Calculated properties

Formula; Symmetry; Functional; Remark; Result
CuAl3Se5; P1; r²SCAN shifted to the HSE06 gap; -; "E_onset (direct absorption, α = 1/μm) 2.96 eV; theoretical onset–gap separation (E_onset − E_gap) 0.15 eV; E_onset (direct absorption, α = 10/μm) 3.62 eV; 589 nm absorption coefficient due to k-conserving transitions 0.00 per μm; photovoltaic efficiency limit of a 0.5 μm film from direct optical transitions 5.2 %"
orthorhombic O4ScV; Cmcm, no. 63; r²SCAN shifted to the HSE06 gap; -; "E_onset (direct absorption, α = 1/μm) 4.67 eV; theoretical onset–gap separation (E_onset − E_gap) 0.04 eV; E_onset (direct absorption, α = 10/μm) 5.24 eV; 589 nm absorption coefficient due to k-conserving transitions 0.00 per μm; photovoltaic efficiency limit of a 0.5 μm film from direct optical transitions 0.0 %"
orthorhombic Mg7N6Si; Ibam, no. 72; r²SCAN; -; "average Bader volume per Mg atom 5.3 Å³; average Bader volume per Si atom 3.2 Å³; average Bader volume per N atom 19.7 Å³"
cubic MoRuVW; F-43m, no. 216; r²SCAN; -; enthalpy of formation -0.08 eV/atom
tetragonal Ag2Cl4Hg; I-42m, no. 121; r²SCAN+rVV10; -; energy offset between the first and second valence bands 0.00 eV
trigonal CGaNZr3; P-3m1, no. 164; r²SCAN; -; enthalpy of formation -1.19 eV/atom
TiV3Se8; R-3m; r²SCAN+rVV10; metallic, and in good metals electrons carry most of the heat; "bulk/shear modulus ratio 1.95; P-wave velocity VP 3.45 km s⁻¹; transverse elastic wave velocity vt 1.91 km s⁻¹; Debye-averaged speed of sound 2.12 km s⁻¹; TD 228 K; minimum lattice thermal conductivity 0.53 W m-1 K-1"
orthorhombic In8Sn3Sr3; Immm, no. 71; r²SCAN; -; "average partial charge on strontium by Bader partitioning 1.38 e; average partial charge on indium by Bader partitioning -0.36 e; average partial charge on tin by Bader partitioning -0.41 e"
tetragonal As3Ca4F2Sr2; I4/mmm, no. 139; r²SCAN; -; "L* value 53; colour parameter a* -1; color parameter b* -13; CIELAB chroma C* 13"
TiNiZnAl; F-43m; r²SCAN; -; enthalpy of formation -0.44 eV/atom
tetragonal Ag12GaZn3; P4/mmm, no. 123; r²SCAN; -; theoretical energy band gap 0.00 eV
RbP2IO8; C2/m; r²SCAN + spin-orbit coupling; -; r2SCAN band gap with spin-orbit coupling 2.69 eV
ZrZn2Ge; P4/mmm; r²SCAN; metallic, and in good metals electrons carry most of the heat; "electronic contribution to the thermal conductivity at room temperature (Wiedemann–Franz law) 69 W m-1 K-1; bulk/shear modulus ratio 1.75; P-wave velocity VP 5.14 km s⁻¹; transverse elastic wave velocity vt 2.93 km s⁻¹; Debye-averaged speed of sound 3.25 km s⁻¹; TD 381 K; minimum lattice thermal conductivity 0.95 W m-1 K-1"
rhombohedral CeNaTe2; R-3m, no. 166; r²SCAN+rVV10; -; "energy above the hull (EAH) 0.0 meV atom⁻¹; E_coh 4.19 eV/atom; calculated density 5.18 g cm⁻³; formation enthalpy with spin-orbit coupling -1.562 eV/atom"
monoclinic BiIrP; P21/c, no. 14; r²SCAN shifted to the HSE06 gap; -; "theoretical onset–gap separation (E_onset − E_gap) 0.26 eV; E_onset (direct absorption, α = 10/μm) 1.02 eV; 589 nm absorption coefficient due to k-conserving transitions 43 per μm; photovoltaic efficiency limit of a 0.5 μm film from direct optical transitions 10.0 %"
trigonal Br6KLaPu; P-31c, no. 163; r²SCAN+rVV10; -; conduction-band effective mass parallel to the ab plane 22 mₑ
KCu2TaSe4; Ama2; r²SCAN+rVV10 shifted to the HSE06 gap; -; "theoretical onset–gap separation (E_onset − E_gap) 0.27 eV; E_onset (direct absorption, α = 10/μm) 3.09 eV; 589 nm absorption coefficient due to k-conserving transitions 0.00 per μm; photovoltaic efficiency limit of a 0.5 μm film from direct optical transitions 7.8 %"
rhombohedral Ag2Cl6KLa; R3, no. 146; r²SCAN+rVV10; -; "average Bader volume per K atom 21.0 Å³; average Bader volume per Ag atom 19.6 Å³; average Bader volume per La atom 21.3 Å³; average Bader volume per Cl atom 31.9 Å³"
monoclinic Ca5MnSe6; C2/m, no. 12; r²SCAN+rVV10; -; "C11 103 GPa; C12 30.2 GPa; C13 36.3 GPa; C22 103 GPa; C23 36.0 GPa; C33 97.3 GPa"
triclinic I4InLiO12; P-1, no. 2; r²SCAN+rVV10; -; "C11 61.3 GPa; C12 27.2 GPa; C13 21.1 GPa; C22 73.6 GPa; C23 28.8 GPa; C33 83.0 GPa"
monoclinic Rb2S6Sr2U; C2/m, no. 12; r²SCAN+rVV10; -; "U–S nearest-neighbor distance 2.57 Å; Sr–S nearest-neighbor distance 2.96 Å; Rb–S nearest-neighbor distance 3.31 Å"
tetragonal AuCu4Zn4; I4/mmm, no. 139; r²SCAN; -; "real part of the dielectric function at 633 nm -12; imaginary part of the dielectric function at 633 nm 5.0"
SrMgRh2Ge2; P4mm; r²SCAN; -; "imaginary part of the interband dielectric function at 3 eV 9.5; imaginary part of the interband dielectric function at 5 eV 6.1"
tetragonal AuCaGe2Pt; P4/nmm, no. 129; r²SCAN; -; "width of the photon-energy range with hyperbolic dispersion 0.00 eV; interband ε2 averaged over 800–2500 nm 29"
monoclinic In3Ni2Y2; C2/m, no. 12; r²SCAN; -; mean atomic volume 20.6 Å³ per atom
hexagonal FePt3; P63/mmc, no. 194; r²SCAN; -; density of states at the Fermi level 0.59 per eV per atom
rhombohedral AsKNiO4; R-3, no. 148; r²SCAN+U; -; "average partial charge on potassium by Bader partitioning 0.87 e; average partial charge on nickel by Bader partitioning 1.39 e; average partial charge on arsenic by Bader partitioning 2.78 e; average partial charge on oxygen by Bader partitioning -1.26 e"
La3AcCu2O8; P4mm; r²SCAN+U; -; enthalpy of formation -2.92 eV/atom
tetragonal Ru5Si4Ta; P4/mmm, no. 123; r²SCAN; -; theoretical band gap with SOC 0.00 eV
triclinic C24H40FeN2O4; P-1, no. 2; r²SCAN+rVV10; -; theoretical energy band gap 3.00 eV
monoclinic C9H14BrNO; Cc, no. 9; HSE06; -; theoretical energy band gap 4.64 eV
orthorhombic In4Rh2Y5; Pbam, no. 55; r²SCAN; -; "modulus of elasticity in shear 39.3 GPa; Young's modulus of elasticity 100 GPa; Poisson's coefficient ν 0.27; calculated density 6.97 g cm⁻³; modulus of hydrostatic compression 73.8 GPa; universal anisotropy index (5G_V/GR + KV/KR − 6) 0.21"